According to r2SCAN+D3(BJ), ordered MoS1.25Se0.75 [P3m1] (+2% biaxial strain in the (0001) plane) has a strain energy Es of 11.99 meV atom⁻¹ and a direction-averaged in-plane stress σip (positive for tension) of 4.950 GPa.
At the DFT-PBEsol level, TiSeN2S [I-4m2] shows a mass density of 4.407 g/cc, a mean NN distance of 2.069 Å, a lattice parameter a of 3.514 Å, a unit-cell edge length c of 11.41 Å and a mean distance between the titanium site and the 4 closest atoms of 1.957 Å.
According to DFT-r2SCAN, Cs2RbAsBr6 [Fm-3m] (+0.5% biaxial strain in the (001) plane) has an orientationally averaged effective hole mass (harmonic average) of 1.185 mₑ, a strain energy Es of 0.178 meV atom⁻¹ and a direction-averaged in-plane stress σip (positive for tension) of 0.201 GPa.
According to EAM (force field), Pt2CuAl [P4/mmm] (+3.6% uniaxial strain along [001], other dimensions held) (remark: doubtful: it relaxed to a cell whose proportions differ from the given one's by over 8%; without LO-TO splitting) has a highest optical phonon frequency at Γ of 285 cm⁻¹.
At the PBE+SOC level, TiSi2 [Fm-3m] shows a calculated band gap of 0.0 eV. Experimentally, TiSi2 (ε) has a band gap of 0 eV (metallic, no gap).
At the r2SCAN+rVV10 level, InScAsCl [R3m] shows a lowest q = 0 optical phonon frequency ν_opt (minus sign if imaginary) of 45.75 cm⁻¹.
At the PBE+D3 level, wurtzite BP shows a calculated band gap of 1.0 eV. As measured, BP (phase not stated) has a band gap of 2.1 eV (approximate value).
At the DFT-PBEsol level, InBAsSb [Pmm2] (+1% biaxial strain in the (001) plane) shows a lattice parameter a of 3.463 Å, a b lattice parameter of 4.088 Å, a mass density of 5.983 g/cc, a mean NN distance of 2.285 Å, a shortest B–neighbor distance in the first coordination shell of 2.079 Å and a maximum first-shell bond length around boron of 2.079 Å.